DFT results

MgSiO3 (space group R32) was studied in rigid-ion Morse (force field), where its bulk modulus B0 equals 215 GPa. Experimentally, MgSiO3 (perovskite, Pnma) has a bulk modulus of 258 GPa (powder, static compression XRD). Within PET-MAD-S 1.6+D3(BJ) (machine-learned potential), Cs3Rb5Pb2Cl12 (space group R32) is found to have a bulk modulus B0 of 17 GPa. Within SevenNet-0 (machine-learned potential), Co3Pd (space group Imm2) is found to have a bulk modulus B0 of 161 GPa. the hafnium zirconium titanium sulfide Hf₄Zr₃TiS₁₆ (space group #164) was studied in PBE+D3(BJ), where its bulk modulus B0 equals 40 GPa. Within r2SCAN, intermetallic ThAl₃ (space group #194) is found to have a bulk modulus B0 of 89 GPa. Within PET-OMAD-S (machine-learned potential), the scandium copper gold silicide Sc₃Cu₂AuSi₃ (space group #38) is found to have a bulk modulus B0 of 116 GPa. Ge₇C (space group #215) was studied in r2SCAN, where its bulk modulus B0 equals 85 GPa. Within revPBE, cubic barium stannate is found to have a bulk modulus B0 of 118 GPa. In the lab, it shows a bulk modulus of 146 GPa (cubic, ceramic). Au₃AsS₃ (space group #161) was studied in PBEsol, where its bulk modulus B0 equals 36 GPa. RuCoGeSi (space group #4) was studied in MACE-MPA-0 (machine-learned potential), where its bulk modulus B0 equals 188 GPa. Within SevenNet-0 (machine-learned potential), the zinc hafnium tin oxide Zn₂HfSnO₆ (space group #146) is found to have a bulk modulus B0 of 173 GPa. Within PBE, MgGeTi₂O₆ (space group #146) is found to have a bulk modulus B0 of 143 GPa.